Task: estimate the r2SCAN + a Boltzmann size-effect model result for Ca$_2$Pt$_2$Cd [Immm] ((111) single crystal, transport along [1$\bar{1}$0], fully diffuse surface scattering (p = 0)) (remark: not checked against measurements; its bulk resistivity comes from a calculation that missed its lab check).
Answer: ρ$_{film}$ (5 nm, 295 K) 25.9 uOhm cm, ρ$_{film}$ (10 nm, 295 K) 18.0 uOhm cm and ρ$_{film}$ (20 nm, 295 K) 13.8 uOhm cm

Q: What does r2SCAN + a Boltzmann size-effect model give for Lu$_2$Ni$_2$Al [Immm] ((111) single crystal, transport along [1$\bar{1}$0], fully diffuse surface scattering (p = 0)) (remark: not checked against measurements; its bulk resistivity comes from a calculation that missed its lab check)?
A: The ρ$_{film}$ (5 nm, 295 K) is 57.2 uOhm cm, the ρ$_{film}$ (10 nm, 295 K) is 44.3 uOhm cm and the ρ$_{film}$ (20 nm, 295 K) is 37.6 uOhm cm.